zinc atom replacing rhodium at the Σ3 [1$\bar{1}$0](111) symmetric tilt grain boundary in RhAl of CsCl type (one solute per 0.61 nm² of GB, occupying the Rh site that is most compressed) was studied in r²SCAN (remark: not checked against measurements; the solute relaxes over 1 Å off that site), where its impurity segregation energy with respect to a substitutional lattice site in bulk RhAl (negative if bound) equals -1.32 eV.